Computed values

YAsS4 (P-1) | r2SCAN+rVV10 | elastic modulus c<sub>44</sub>: 7.2 GPa | elastic modulus c<sub>55</sub>: 11.4 GPa | elastic modulus c<sub>66</sub>: 16.2 GPa | elastic modulus c<sub>14</sub>: 3.9 GPa | elastic modulus c<sub>15</sub>: -6.0 GPa | elastic modulus c<sub>16</sub>: -13.7 GPa
HfMoCu (P4/nmm) | DFT (r2SCAN) | elastic modulus c<sub>11</sub>: 295 GPa | elastic modulus c<sub>12</sub>: 119 GPa | elastic modulus c<sub>13</sub>: 117 GPa | elastic modulus c<sub>33</sub>: 286 GPa | elastic modulus c<sub>44</sub>: 75.3 GPa | elastic modulus c<sub>66</sub>: 83.9 GPa
SrIr<sub>2</sub>Zn<sub>3</sub> (Cmcm) | DFT (r2SCAN) | elastic modulus c<sub>44</sub>: 64.7 GPa | elastic modulus c<sub>55</sub>: 34.7 GPa | elastic modulus c<sub>66</sub>: 10.2 GPa
La<sub>2</sub>AuGa<sub>3</sub> (Pmm2) | DFT (r2SCAN) | elastic modulus c<sub>44</sub>: 43.4 GPa | elastic modulus c<sub>55</sub>: 30.3 GPa | elastic modulus c<sub>66</sub>: 37.1 GPa
BaSn6Bi2 (C2/m) | r2SCAN+rVV10 | elastic modulus c<sub>44</sub>: 14.1 GPa | elastic modulus c<sub>55</sub>: 13.7 GPa | elastic modulus c<sub>66</sub>: 18.7 GPa | elastic modulus c<sub>15</sub>: 12.2 GPa | elastic modulus c<sub>25</sub>: 3.2 GPa | elastic modulus c<sub>35</sub>: -4.5 GPa
CaAgVO<sub>4</sub> (Pnma) | DFT (r2SCAN) | elastic modulus c<sub>44</sub>: 20.3 GPa | elastic modulus c<sub>55</sub>: 30.6 GPa | elastic modulus c<sub>66</sub>: 41.2 GPa
LaIr<sub>2</sub>B<sub>2</sub> (Fddd) | DFT (r2SCAN) | elastic modulus c<sub>44</sub>: 44.6 GPa | elastic modulus c<sub>55</sub>: 104 GPa | elastic modulus c<sub>66</sub>: 58.3 GPa
Sr<sub>3</sub>Cu<sub>3</sub>(PO<sub>4</sub>)<sub>4</sub> (P2<sub>1</sub>/c) | DFT (r2SCAN) | elastic modulus c<sub>44</sub>: 51.1 GPa | elastic modulus c<sub>55</sub>: 39.0 GPa | elastic modulus c<sub>66</sub>: 31.8 GPa | elastic modulus c<sub>15</sub>: 1.2 GPa | elastic modulus c<sub>25</sub>: 3.8 GPa | elastic modulus c<sub>35</sub>: -1.4 GPa
LaAg3Se3 (R-3) | r2SCAN+rVV10 | elastic modulus c<sub>11</sub>: 74.5 GPa | elastic modulus c<sub>12</sub>: 34.2 GPa | elastic modulus c<sub>13</sub>: 32.9 GPa | elastic modulus c<sub>33</sub>: 83.6 GPa | elastic modulus c<sub>44</sub>: 18.9 GPa | elastic modulus c<sub>14</sub>: 1.1 GPa
La3Ga4Al2 (C2/m) | DFT (r2SCAN) | elastic modulus c<sub>44</sub>: 58.7 GPa | elastic modulus c<sub>55</sub>: 49.1 GPa | elastic modulus c<sub>66</sub>: 57.7 GPa | elastic modulus c<sub>15</sub>: -13.9 GPa | elastic modulus c<sub>25</sub>: -1.4 GPa | elastic modulus c<sub>35</sub>: -12.5 GPa
Mg<sub>15</sub>Sb (P-6m2) | DFT (r2SCAN) | elastic modulus c<sub>11</sub>: 70.4 GPa | elastic modulus c<sub>12</sub>: 31.7 GPa | elastic modulus c<sub>13</sub>: 22.5 GPa | elastic modulus c<sub>33</sub>: 78.8 GPa | elastic modulus c<sub>44</sub>: 17.0 GPa
Mg<sub>2</sub>Cu<sub>3</sub>Ga (P6<sub>3</sub>/mmc) | DFT (r2SCAN) | elastic modulus c<sub>11</sub>: 183 GPa | elastic modulus c<sub>12</sub>: 57.2 GPa | elastic modulus c<sub>13</sub>: 57.4 GPa | elastic modulus c<sub>33</sub>: 194 GPa | elastic modulus c<sub>44</sub>: 54.4 GPa
SrLa3Ir8 (R3m) | DFT (r2SCAN) | elastic modulus c<sub>11</sub>: 260 GPa | elastic modulus c<sub>12</sub>: 143 GPa | elastic modulus c<sub>13</sub>: 136 GPa | elastic modulus c<sub>33</sub>: 268 GPa | elastic modulus c<sub>44</sub>: 53.3 GPa | elastic modulus c<sub>14</sub>: -8.7 GPa
Cr<sub>3</sub>Rh<sub>4</sub>Ir (I4/mmm) | DFT (r2SCAN) | elastic modulus c<sub>11</sub>: 344 GPa | elastic modulus c<sub>12</sub>: 149 GPa | elastic modulus c<sub>13</sub>: 151 GPa | elastic modulus c<sub>33</sub>: 354 GPa | elastic modulus c<sub>44</sub>: 181 GPa | elastic modulus c<sub>66</sub>: 184 GPa
LuBi2O4Br (P4/mmm) | DFT (r2SCAN) | elastic modulus c<sub>11</sub>: 177 GPa | elastic modulus c<sub>12</sub>: 97.1 GPa | elastic modulus c<sub>13</sub>: 33.6 GPa | elastic modulus c<sub>33</sub>: 86.4 GPa | elastic modulus c<sub>44</sub>: 28.3 GPa | elastic modulus c<sub>66</sub>: 93.4 GPa
NiAu<sub>2</sub>Sb<sub>6</sub> (P-31m) | r2SCAN+rVV10 | elastic modulus c<sub>11</sub>: 134 GPa | elastic modulus c<sub>12</sub>: 57.5 GPa | elastic modulus c<sub>13</sub>: 65.1 GPa | elastic modulus c<sub>33</sub>: 110 GPa | elastic modulus c<sub>44</sub>: 46.1 GPa | elastic modulus c<sub>15</sub>: -12.5 GPa
Zr<sub>2</sub>Ni<sub>2</sub>Zn (Immm) | DFT (r2SCAN) | elastic modulus c<sub>11</sub>: 210 GPa | elastic modulus c<sub>12</sub>: 116 GPa | elastic modulus c<sub>13</sub>: 121 GPa | elastic modulus c<sub>22</sub>: 224 GPa | elastic modulus c<sub>23</sub>: 100 GPa | elastic modulus c<sub>33</sub>: 213 GPa
LaCuAg (C2/m) | DFT (r2SCAN) | elastic modulus c<sub>11</sub>: 94.7 GPa | elastic modulus c<sub>12</sub>: 57.6 GPa | elastic modulus c<sub>13</sub>: 43.8 GPa | elastic modulus c<sub>22</sub>: 93.7 GPa | elastic modulus c<sub>23</sub>: 73.8 GPa | elastic modulus c<sub>33</sub>: 83.1 GPa
ZrGeTeSe<sub>3</sub> (Cmc2<sub>1</sub>) | r2SCAN+rVV10 | elastic modulus c<sub>44</sub>: 11.9 GPa | elastic modulus c<sub>55</sub>: 21.0 GPa | elastic modulus c<sub>66</sub>: 14.3 GPa
Tb8Rh5C12 (C2/m) | DFT (r2SCAN) | elastic modulus c<sub>46</sub>: 9.3 GPa
ZrTi3Zn4 (P4/mmm) | DFT (r2SCAN) | elastic modulus c<sub>11</sub>: 218 GPa | elastic modulus c<sub>12</sub>: 15.3 GPa | elastic modulus c<sub>13</sub>: 103 GPa | elastic modulus c<sub>33</sub>: 150 GPa | elastic modulus c<sub>44</sub>: 98.3 GPa | elastic modulus c<sub>66</sub>: 22.4 GPa
Hf3Pd4 (R-3) | DFT (r2SCAN) | elastic modulus c<sub>11</sub>: 217 GPa | elastic modulus c<sub>12</sub>: 153 GPa | elastic modulus c<sub>13</sub>: 134 GPa | elastic modulus c<sub>33</sub>: 251 GPa | elastic modulus c<sub>44</sub>: 31.9 GPa | elastic modulus c<sub>14</sub>: -3.9 GPa
Y2RuAu (Fm-3m) | DFT (r2SCAN) | elastic modulus c<sub>11</sub>: 147 GPa | elastic modulus c<sub>12</sub>: 88.9 GPa | elastic modulus c<sub>44</sub>: 40.1 GPa
ZnInGaSeS<sub>3</sub> (P1) | DFT (r2SCAN) | elastic modulus c<sub>11</sub>: 60.7 GPa | elastic modulus c<sub>12</sub>: 29.6 GPa | elastic modulus c<sub>13</sub>: 35.9 GPa | elastic modulus c<sub>22</sub>: 61.4 GPa | elastic modulus c<sub>23</sub>: 36.1 GPa | elastic modulus c<sub>33</sub>: 64.3 GPa
C<sub>16</sub>H<sub>40</sub>Br<sub>6</sub>Mg<sub>4</sub>O<sub>5</sub> (I-4) | r2SCAN+rVV10 | elastic modulus c<sub>11</sub>: 15.6 GPa | elastic modulus c<sub>12</sub>: 6.3 GPa | elastic modulus c<sub>13</sub>: 7.5 GPa | elastic modulus c<sub>33</sub>: 16.0 GPa | elastic modulus c<sub>44</sub>: 5.9 GPa | elastic modulus c<sub>66</sub>: 7.0 GPa
Sc<sub>3</sub>MnPd<sub>2</sub> (Pmmm) | DFT (r2SCAN) | elastic modulus c<sub>44</sub>: 38.9 GPa | elastic modulus c<sub>55</sub>: 46.5 GPa | elastic modulus c<sub>66</sub>: 49.1 GPa
Sc<sub>3</sub>MnSi<sub>3</sub> (C2/m) | DFT (r2SCAN) | elastic modulus c<sub>46</sub>: 0.3 GPa
Cu2NiGeS4 (C2) | DFT (r2SCAN) | elastic modulus c<sub>44</sub>: 56.2 GPa | elastic modulus c<sub>55</sub>: 30.3 GPa | elastic modulus c<sub>66</sub>: 47.1 GPa | elastic modulus c<sub>15</sub>: -11.0 GPa | elastic modulus c<sub>25</sub>: -2.6 GPa | elastic modulus c<sub>35</sub>: 8.9 GPa
C<sub>6</sub>H<sub>12</sub>Ga<sub>4</sub>O<sub>18</sub>P<sub>6</sub> (P-1) | r2SCAN+rVV10 | elastic modulus c<sub>45</sub>: 6.0 GPa | elastic modulus c<sub>46</sub>: 2.9 GPa | elastic modulus c<sub>56</sub>: -5.3 GPa
Ni2PdAsTe (P21/m) | DFT (r2SCAN) | elastic modulus c<sub>11</sub>: 150 GPa | elastic modulus c<sub>12</sub>: 66.4 GPa | elastic modulus c<sub>13</sub>: 51.2 GPa | elastic modulus c<sub>22</sub>: 116 GPa | elastic modulus c<sub>23</sub>: 42.2 GPa | elastic modulus c<sub>33</sub>: 120 GPa
orthorhombic NdGaO<sub>3</sub> | DFT (r2SCAN) | elastic modulus c<sub>44</sub>: 106 GPa | elastic modulus c<sub>55</sub>: 78.8 GPa | elastic modulus c<sub>66</sub>: 118 GPa
BiTaO<sub>4</sub> (Cm) | DFT (r2SCAN) | elastic modulus c<sub>44</sub>: 31.1 GPa | elastic modulus c<sub>55</sub>: 30.6 GPa | elastic modulus c<sub>66</sub>: 41.0 GPa | elastic modulus c<sub>15</sub>: -14.5 GPa | elastic modulus c<sub>25</sub>: 14.3 GPa | elastic modulus c<sub>35</sub>: -5.3 GPa